{"compound": "InP", "space_group": "F4̄3m, no. 216", "system": "Shockley partial of 30° character, Burgers vector 1/6⟨112⟩, line along ⟨110⟩, glide plane (111), core structure: glide set, with its core atoms paired along the line, dipole array with cores 20 Å apart", "method": "r²SCAN", "remark": "not checked against measurements", "d_min(In-P) at the In core [angstrom]": 2.51, "length of the most extended indium–phosphorus bond at the indium core [angstrom]": 2.65, "homonuclear In-In bond length, In core [angstrom]": 2.80}